{"compound": "Pt4In", "system": "(100) film, about 9 Å thick ({310} on the underlying cubic axes)", "method": "DFT (PBEsol)", "WF [eV]": 5.1}
{"compound": "(010)-oriented Si₅CGe₄ surface", "space_group": "Cm, monoclinic", "system": "5.6 Å film", "method": "HSE06 hybrid DFT", "remark": "doubtful", "WF [eV]": 5.0}
{"compound": "AgAl3", "space_group": "P4/nmm", "system": "(100) surface, 7.2 Å film", "method": "HISS", "WF [eV]": 4.0}
{"compound": "VFeSb", "space_group": "P63/mmc", "system": "(11-20) surface, 4.3 Å film", "method": "r2SCAN meta-GGA", "remark": "doubtful", "WF [eV]": 4.3}
{"compound": "MnPt7Ge2", "space_group": "I4/mmm", "system": "(100) surface, 3.9 Å film", "method": "r2SCAN meta-GGA", "WF [eV]": 4.9}
{"compound": "Si₂Te", "system": "neutral silicon vacancy defect (Vac_Si) (next to 2 Si and 2 Te) in a sheet, 24-atom cell", "method": "r2SCAN+SOC", "remark": "doubtful", "WF [eV]": 4.2}
{"compound": "ZrGe", "space_group": "Pnma", "system": "(110) surface, 3.4 Å film", "method": "r2SCAN+D3(BJ)", "WF [eV]": 3.7}
{"compound": "(100)-oriented Mo₃Al₈ surface", "space_group": "C2/m, monoclinic", "system": "13.5 Å film", "method": "r2SCAN+SOC", "WF [eV]": 4.1}